First-principles data

Task: estimate the LAK on r2SCAN geometries result for a Ga atom (bonded to 4 O at 1.82 to 1.95 Å) in low-density amorphous structure of InGaZnO4 at 5.24 grams per cubic centimetre (melt-quench model no. 1, without defects) (remark: such values missed their lab check; a learned potential made the glass).
Answer: ⁷¹Ga quadrupolar coupling constant C_Q 23.0 MHz

Q: What does r²SCAN give for a Ga atom (bonded to 4 O at 1.83 to 1.88 Å) in amorphous Ga-Zn mixed oxide with a molar Ga-to-Zn ratio of 5:1 (melt-quench model no. 2, without defects) (remark: such values missed their lab check; a learned potential made the glass)?
A: The ⁷¹Ga quadrupolar coupling constant C_Q is 20.0 MHz and the η (EFG) is 0.41.